Relaxed structures from a DFT study of Ca on Zr's site next to Ta on Zr's site in ZrO2 (P21/c)

They can include metastable forms, forms that only their symmetry keeps from distorting, and reference structures, such as a clean host or a free molecule. Many lattices were held, and may come from another functional. Learned potentials proposed many of the starting structures, and made any amorphous part.

A supercell with the defect (1 Ca, 96 O, 1 Ta and 46 Zr atoms, charge -2, net moment 1 μB), relaxed in HSE06:
144
Lattice="-4.2917 -10.4497 -5.2508 4.2917 -10.4497 5.2508 -11.1685 5.2249 5.2802" pbc="T T T"
Zr -3.383 -10.233 -3.734
O -4.96 -9.12 -2.714
O -4.504 -11.786 -2.466
O -4.498 -6.586 -2.506
O -2.62 -14.772 -1.831
O -7.778 -9.551 -1.824
O -2.609 -9.555 -1.83
O -2.645 -4.384 -1.816
Zr -6.061 -10.674 -1.513
Zr -6.054 -5.445 -1.53
Zr -3.816 -13.28 -1.094
Zr -8.97 -8.058 -1.088
Zr -3.817 -8.07 -1.096
O -2.092 -17.414 -0.809
O -7.263 -12.167 -0.782
O -2.104 -12.154 -0.784
O -2.097 -6.968 -0.796
O -12.394 -6.949 -0.782
O -7.251 -6.947 -0.795
O -5.381 -14.395 -0.118
O -0.243 -14.384 -0.132
O -10.529 -9.186 -0.107
O -5.395 -9.184 -0.106
O -0.199 -9.202 -0.096
O -10.516 -3.959 -0.104
O -5.402 -3.966 -0.108
O -0.225 -3.98 -0.119
O -0.147 -19.527 -0.016
O -4.935 -11.718 0.146
O -10.071 -6.496 0.143
O -4.923 -6.502 0.118
O -3.047 -13.947 0.802
O -8.206 -8.727 0.811
O -3.07 -8.738 0.798
O -13.28 -3.548 0.815
O -8.207 -3.494 0.819
O -3.076 -3.537 0.844
Zr -1.315 -18.085 1.093
Zr -6.503 -12.845 1.116
Zr -1.316 -12.815 1.104
Zr -11.652 -7.616 1.117
Zr -6.493 -7.618 1.105
Zr -1.341 -7.624 1.11
Zr -11.637 -2.391 1.128
Zr -6.492 -2.385 1.11
Zr -1.344 -2.385 1.078
Zr -4.233 -15.445 1.533
Zr 0.912 -15.445 1.522
Zr -4.253 -10.232 1.546
Zr -9.396 -5.005 1.544
Zr -4.259 -5.013 1.532
Zr 0.911 -4.997 1.517
Zr -4.242 0.226 1.53
Zr -9.406 -10.23 1.551
Ta 0.9 -10.203 1.553
O -2.531 -16.559 1.826
O -2.559 -11.359 1.85
O -7.689 -11.342 1.847
O -7.675 -6.103 1.819
O -2.539 -6.128 1.841
O -7.69 -0.881 1.843
O -2.539 -0.89 1.843
O -12.821 -6.126 1.871
O -5.802 -14.325 2.516
O -0.661 -14.329 2.494
O -10.965 -9.093 2.525
O -5.825 -9.104 2.517
O -0.8 -9.101 2.5
O -10.955 -3.881 2.541
O -5.815 -3.88 2.515
O -0.656 -3.887 2.509
O -5.814 1.348 2.517
O -0.196 -11.78 2.735
O -5.358 -6.578 2.743
O -5.344 -17.02 2.765
O -5.368 -11.791 2.772
O -10.506 -11.745 2.785
O -10.494 -6.561 2.77
O -0.207 -6.563 2.75
O -10.504 -1.345 2.777
O -5.364 -1.341 2.763
O 1.452 -9.571 3.331
O -8.613 -14.783 3.449
O -3.481 -14.782 3.436
O -8.637 -9.562 3.433
O -3.51 -9.571 3.447
O -8.629 -4.339 3.436
O -3.496 -4.346 3.444
O -8.645 0.905 3.437
Zr -6.92 -15.894 3.742
Zr -1.76 -10.659 3.72
Zr -6.918 -5.45 3.738
Zr -1.776 -5.439 3.73
Zr -6.942 -0.213 3.738
Zr -12.076 -10.668 3.76
Zr -6.925 -10.665 3.752
Zr -12.065 -5.45 3.76
Zr -12.076 -0.227 3.754
Zr 0.448 -8.052 4.139
Zr -9.823 -13.287 4.184
Zr -4.671 -13.276 4.169
Zr 0.502 -13.28 4.173
Zr -9.826 -8.054 4.176
Zr -4.688 -8.056 4.169
Zr -9.824 -2.842 4.181
Zr -4.682 -2.839 4.168
Zr -9.869 2.434 4.163
O -8.081 -6.988 4.415
O 2.169 -12.304 4.501
O -8.11 -12.159 4.485
O -2.963 -12.17 4.47
O -2.96 -6.953 4.459
O -8.118 -1.724 4.469
O -6.237 -9.185 5.15
O -1.104 -9.172 5.147
O -6.244 -3.954 5.131
O -5.777 -6.476 5.347
O -10.939 -11.68 5.4
O -5.779 -11.717 5.397
O -0.638 -11.712 5.382
O -10.915 -6.486 5.392
O -0.647 -6.474 5.385
O -10.937 -1.282 5.406
O -5.792 -1.272 5.396
O -10.859 3.888 5.49
O 1.248 -8.741 6.033
O -9.064 -8.762 6.054
O -3.919 -8.715 6.07
O -9.069 -3.527 6.065
O -3.907 -3.507 6.054
O -9.044 1.695 6.064
Zr -7.377 -7.56 6.383
Zr -2.205 -7.606 6.365
Zr -7.349 -2.392 6.38
Zr -5.123 -10.207 6.804
Zr -5.126 -5.015 6.807
O -8.634 -6.13 6.933
O -8.551 -11.362 7.11
O -3.362 -6.091 7.084
O -8.552 -0.901 7.112
O -6.576 -3.783 7.74
O -6.71 -9.123 7.786
O -6.114 -6.625 7.928
Ca -7.792 -5.386 8.996
